Calculated properties

amorphous In-Zn mixed oxide with a molar In-to-Zn ratio of 1:2, metal atom (of those within 4 Å) whose 1s level changes most at an O vacancy (charge +2) by HSE06 ΔSCF on r2SCAN geometries (remark: not checked against measurements; a learned potential made the glass; some sites aren't minima in HSE06; some sites include a lasting rearrangement of the glass) → In 3d XPS BE shift variability between sites where the probed atom is In (1 SD, n = 4) 0.22 eV
amorphous InGaZnO4 of low density (4.75 g/cm³), metal atom (of those within 4 Å) whose 1s level changes most at an O vacancy (charge +2) by HSE06 ΔSCF on r2SCAN geometries (remark: not checked against measurements; a learned potential made the glass; some sites aren't minima in HSE06; some sites include a lasting rearrangement of the glass) → In 3d XPS BE shift variability between sites where the probed atom is In (1 SD, n = 12) 0.32 eV
amorphous phase of In-Ga-Zn-O with 3:2:1 cation stoichiometry, nearest metal to an H on metal at interstitial H (charge -1) by LAK ΔSCF on r2SCAN geometries (remark: not checked against measurements; a learned potential made the glass; some sites aren't minima in HSE06; most sites probably have a lower form) → In 3d XPS BE shift variability between sites where the probed atom is In (1 SD, n = 4) 0.25 eV
amorphous phase of In-Ga-Zn-O with 2:1:2 cation stoichiometry, metal atom (of those within 4 Å) whose 1s level changes most at an O vacancy (charge +2) by r2SCAN ΔSCF (remark: not checked against measurements; a learned potential made the glass; some sites include a lasting rearrangement of the glass) → In 3d XPS BE shift variability between sites where the probed atom is In (1 SD, n = 9) 0.21 eV, Zn 2p XPS BE shift variability between sites where the probed atom is Zn (1 SD, n = 5) 0.57 eV
amorphous In-Ga-Zn oxide (In:Ga:Zn = 2:1:1), metal with a share of the trapped electrons at interstitial H (charge -1; with two electrons trapped on metals) by r2SCAN ΔSCF (remark: not checked against measurements; a learned potential made the glass; most sites may ionize in a larger cell; some sites aren't minima in HSE06; most sites include a lasting rearrangement of the glass; most sites are probably less stable than at charge +1) → In 3d XPS BE shift variability between sites where the probed atom is In (1 SD, n = 36) 0.29 eV
amorphous phase of In-Ga-Zn-O with 5:1:3 cation stoichiometry, metal atom (of those within 4 Å) whose 1s level changes most at interstitial H (charge +1) by HSE06 ΔSCF on r2SCAN geometries (remark: not checked against measurements; a learned potential made the glass; some sites include a lasting rearrangement of the glass) → In 3d XPS BE shift variability between sites where the probed atom is In (1 SD, n = 8) 0.27 eV